Simulation summary

## Sn$_{2}$CuNiPd$_{4}$ (Pmmm), substitutional zinc impurity at the nickel site (Zn$_\text{Ni}$), sublattice concentration 1/4
HSE06 hybrid DFT results
electronic density of states near the Fermi level (within about 0.4 eV): 0.344 states/eV per atom

## Ga$_{4}$In$_{4}$Mg (I4/mmm), neutral antisite indium on the gallium sublattice (In$_\text{Ga}$), 27-atom supercell
HSE06 hybrid DFT results
electronic density of states near the Fermi level (within about 0.4 eV): 0.361 states/eV per atom

## MoHfN$_{2}$ (P$\bar{6}$m2), neutral antisite molybdenum on the nitrogen sublattice (Mo$_\text{N}$) (next to 2 Hf and 3 Mo), 32-atom supercell
HSE06 hybrid DFT results
electronic density of states near the Fermi level (within about 0.4 eV): 0.355 states/eV per atom

## AlCo$_{4}$Nb (F$\bar{4}$3m)
optB86b-vdW results
electronic density of states near the Fermi level (within about 0.4 eV): 1.351 states/eV per atom
spin polarisation in the vicinity of the Fermi level: -5.64 %
largest atomic spin magnetic moment: 0.107 Bohr magnetons

## Nb$_{3}$Ca$_{2}$O$_{8}$ (C2/m), neutral missing oxygen atom (v$_\text{O}$) (next to 2 Nb), 26-atom supercell
r2SCAN+rVV10 results
electronic density of states near the Fermi level (within about 0.4 eV): 0.215 states/eV per atom

## Ti$_{3}$TaC$_{4}$ (Cmmm), neutral native carbon interstitial (C$_\text{i}$), 32-atom supercell
DFT (PBEsol) results
electronic density of states near the Fermi level (within about 0.4 eV): 0.252 states/eV per atom

## Sc$_{4}$Ge$_{2}$O (I4/mmm), substitutional antimony impurity at the germanium site (Sb$_\text{Ge}$), sublattice concentration 1/10
HSE06 hybrid DFT results
electronic density of states near the Fermi level (within about 0.4 eV): 0.607 states/eV per atom

## Sn$_{2}$PdAg$_{3}$Zr$_{2}$ (Pn$\bar{3}$m)
DFT (PBEsol) results
electronic density of states near the Fermi level (within about 0.4 eV): 0.507 states/eV per atom
maximum zone-centre vibrational frequency of the computational cell: 198.5 cm^-1

## L12 AgPt$_{3}$ (Pm$\bar{3}$m), substitutional lithium impurity at the platinum site (Li$_\text{Pt}$), 8.33% Li-doped
HSE06 hybrid DFT results
electronic density of states near the Fermi level (within about 0.4 eV): 0.580 states/eV per atom

## WCoPb$_{2}$O$_{6}$ (C2/m), substitutional niobium impurity at the tungsten site (Nb$_\text{W}$), sublattice concentration 1/4
DFT (PBEsol) results
remark: not the ground state
electronic density of states near the Fermi level (within about 0.4 eV): 0.357 states/eV per atom
spin polarisation in the vicinity of the Fermi level: -86.11 %
net spin magnetic moment per cell: 13 Bohr magnetons
largest atomic spin magnetic moment: 2.667 Bohr magnetons

## W2TiSi2C5 (R3m), Ge substituting for C (site 3 of 5), 1 in 20
SOGGA11 results
electronic density of states near the Fermi level (within about 0.4 eV): 0.388 states/eV per atom

## Al$_{2}$Zn$_{2}$Ca (P4/nmm), substitutional tin impurity at the zinc site (Sn$_\text{Zn}$) (5-fold site), 5% Sn-doped
HSE06 hybrid DFT results
electronic density of states near the Fermi level (within about 0.4 eV): 0.290 states/eV per atom

## TiNbRu2 (P4/mmm), neutral Ti-on-Nb antisite, 32-atom cell
HISS results
electronic density of states near the Fermi level (within about 0.4 eV): 0.431 states/eV per atom

## CoFeGe4 (Cmmm)
optB88-vdW results
electronic density of states near the Fermi level (within about 0.4 eV): 0.468 states/eV per atom
spin polarisation in the vicinity of the Fermi level: 15.27 %
largest atomic spin magnetic moment: 0.402 Bohr magnetons

## InIrY$_{4}$ (F$\bar{4}$3m)
mBEEF results
electronic density of states near the Fermi level (within about 0.4 eV): 0.802 states/eV per atom

## Ta2NbMoSe8 (P-6m2), Bi substituting for Ta, 16.7% Bi
r2SCAN meta-GGA results
electronic density of states near the Fermi level (within about 0.4 eV): 0.456 states/eV per atom

## Al$_{2}$Ta$_{5}$TiC$_{4}$ (P$\bar{3}$m1), neutral missing aluminum atom (v$_\text{Al}$), 48-atom supercell
BEEF-vdW results
electronic density of states near the Fermi level (within about 0.4 eV): 0.337 states/eV per atom

## Al$_{4}$Au$_{3}$MgSr$_{2}$ (C222), substitutional lead impurity at the aluminum site (Pb$_\text{Al}$) (site 1 of 3), sublattice concentration 1/12
DFT (PBEsol) results
electronic density of states near the Fermi level (within about 0.4 eV): 0.479 states/eV per atom

## SnGe$_{7}$Te$_{4}$ (Cm)
HSE12s+SOC results
electronic density of states near the Fermi level (within about 0.4 eV): 0.117 states/eV per atom

## Ta$_{2}$BaKO$_{6}$ (I4/mmm), substitutional carbon impurity at the oxygen site (C$_\text{O}$), sublattice concentration 1/18
r2SCAN+D3(BJ) results
electronic density of states near the Fermi level (within about 0.4 eV): 0.114 states/eV per atom

## CoCr$_{2}$B$_{2}$ (P4/mbm), neutral missing boron atom (v$_\text{B}$), 40-atom supercell
r2SCAN+rVV10 results
electronic density of states near the Fermi level (within about 0.4 eV): 0.584 states/eV per atom
spin polarisation in the vicinity of the Fermi level: 47.47 %
net spin magnetic moment per cell: 35.43 Bohr magnetons
largest atomic spin magnetic moment: 1.641 Bohr magnetons

## Ti$_{2}$CaO$_{4}$ (Cmcm), substitutional yttrium impurity at the calcium site (Y$_\text{Ca}$), sublattice concentration 1/6
r2SCAN+D3(BJ)-ATM+SOC results
electronic density of states near the Fermi level (within about 0.4 eV): 0.433 states/eV per atom

## Ta3Sn (Pm-3n)
rev-vdW-DF2 results
electronic density of states near the Fermi level (within about 0.4 eV): 1.002 states/eV per atom

## AlGa$_{4}$Cu (I4/mcm), neutral missing aluminum atom (v$_\text{Al}$), 24-atom supercell
DFT (PBEsol) results
electronic density of states near the Fermi level (within about 0.4 eV): 0.298 states/eV per atom